DFT results

Compound  Space group  Theory  Remark  Result
InGa3Al3N7  R3m  PET-OMAD-S (machine-learned potential)  -  VRH shear modulus G 92.42 GPa; VRH-averaged elastic modulus E 236.0 GPa; single-crystal elastic constant C11 320.9 GPa; single-crystal elastic constant C12 112.3 GPa; single-crystal elastic constant C13 86.38 GPa; single-crystal elastic constant C33 375.8 GPa
Zr2NiP  Amm2  PET-OMat-S (machine-learned potential)  -  VRH shear modulus G 74.53 GPa; VRH-averaged elastic modulus E 191.8 GPa; ν (Hill average) 0.287; polycrystalline longitudinal sound velocity 6.073 km/s; polycrystalline transverse sound velocity 3.321 km/s; Debye characteristic temperature from elastic data 431.2 K
Mg2CdZnTe4  I-42m  PET-OMAD-S+D3(BJ) (machine-learned potential)  -  VRH shear modulus G 13.22 GPa; VRH-averaged elastic modulus E 36.00 GPa; single-crystal elastic constant C11 53.83 GPa; single-crystal elastic constant C12 38.27 GPa; single-crystal elastic constant C13 37.83 GPa; single-crystal elastic constant C33 54.14 GPa
Bi4SSeTe4  Cm  SevenNet-0+D3(BJ) (machine-learned potential)  -  VRH shear modulus G 11.58 GPa; VRH-averaged elastic modulus E 31.67 GPa; max. Γ phonon freq. (computed cell) 200.9 cm⁻¹; ν (Hill average) 0.367
CaRhNiSi2  I-4m2  SevenNet-l3i5 (machine-learned potential)  -  VRH shear modulus G 45.79 GPa; VRH-averaged elastic modulus E 121.0 GPa; single-crystal elastic constant C11 178.5 GPa; single-crystal elastic constant C12 74.71 GPa; single-crystal elastic constant C13 87.51 GPa; single-crystal elastic constant C33 157.5 GPa
TiGa2Al3  P-4m2  SevenNet-0 (machine-learned potential)  doubtful: the cell is unstable against strain in DFT  VRH shear modulus G 10.29 GPa; VRH-averaged elastic modulus E 29.59 GPa; single-crystal elastic constant C11 101.7 GPa; single-crystal elastic constant C12 73.87 GPa; single-crystal elastic constant C13 59.12 GPa; single-crystal elastic constant C33 123.4 GPa
Rh5Sn3  Cmmm  PET-OMat-S (machine-learned potential)  -  VRH shear modulus G 61.25 GPa; VRH-averaged elastic modulus E 163.4 GPa; ν (Hill average) 0.334; polycrystalline longitudinal sound velocity 4.730 km/s; polycrystalline transverse sound velocity 2.360 km/s; Debye characteristic temperature from elastic data 310.1 K
Ta2NbAsB2  Amm2  PET-OMAD-S (machine-learned potential)  doubtful: the cell is unstable against strain in DFT  VRH shear modulus G 74.19 GPa; VRH-averaged elastic modulus E 198.1 GPa; ν (Hill average) 0.335; polycrystalline longitudinal sound velocity 5.250 km/s; polycrystalline transverse sound velocity 2.618 km/s; Debye characteristic temperature from elastic data 362.0 K
NaFeO6Cl  P312  DFT-PBEsol  -  VRH shear modulus G 38.97 GPa; VRH-averaged elastic modulus E 99.23 GPa; single-crystal elastic constant C11 250.8 GPa; single-crystal elastic constant C12 105.7 GPa; single-crystal elastic constant C13 19.75 GPa; single-crystal elastic constant C33 59.17 GPa
Ca2C4N4SeS3  P1  MACE-MPA-0+D3(BJ) (machine-learned potential)  -  VRH shear modulus G 12.34 GPa; VRH-averaged elastic modulus E 32.25 GPa; max. Γ phonon freq. (computed cell) 2070 cm⁻¹; ν (Hill average) 0.306; polycrystalline longitudinal sound velocity 4.301 km/s; polycrystalline transverse sound velocity 2.273 km/s
Sc2In2AlN5  R-3m  PET-OMAD-S (machine-learned potential)  -  VRH shear modulus G 112.6 GPa; VRH-averaged elastic modulus E 283.3 GPa; single-crystal elastic constant C11 370.8 GPa; single-crystal elastic constant C12 128.3 GPa; single-crystal elastic constant C13 92.63 GPa; single-crystal elastic constant C33 385.5 GPa
AgInSeTe  I212121  DFT-PBEsol  -  VRH shear modulus G 14.09 GPa; VRH-averaged elastic modulus E 38.51 GPa; ν (Hill average) 0.367; polycrystalline longitudinal sound velocity 3.362 km/s; polycrystalline transverse sound velocity 1.542 km/s; Debye characteristic temperature from elastic data 166.3 K
Ga2Ge  C2/m  PET-OMAD-S (machine-learned potential)  -  VRH shear modulus G 6.72 GPa; VRH-averaged elastic modulus E 19.45 GPa; ν (Hill average) 0.446; polycrystalline longitudinal sound velocity 3.265 km/s; polycrystalline transverse sound velocity 1.016 km/s; Debye characteristic temperature from elastic data 131.4 K
Ta5NbN6  P-6  DFT-PBEsol  -  VRH shear modulus G 193.8 GPa; VRH-averaged elastic modulus E 484.8 GPa; single-crystal elastic constant C11 552.7 GPa; single-crystal elastic constant C12 223.2 GPa; single-crystal elastic constant C13 167.9 GPa; single-crystal elastic constant C33 697.7 GPa
KPbSb  P4/nmm  PET-OMAD-S (machine-learned potential)  -  VRH shear modulus G 3.81 GPa; VRH-averaged elastic modulus E 10.71 GPa; single-crystal elastic constant C11 23.20 GPa; single-crystal elastic constant C12 20.46 GPa; single-crystal elastic constant C13 14.94 GPa; single-crystal elastic constant C33 25.18 GPa
Mg2NiPd  Fm-3m  PET-OMat-S (machine-learned potential)  -  VRH shear modulus G 21.00 GPa; VRH-averaged elastic modulus E 58.57 GPa; single-crystal elastic constant C11 94.63 GPa; single-crystal elastic constant C12 91.86 GPa; single-crystal elastic constant C44 63.48 GPa; ν (Hill average) 0.395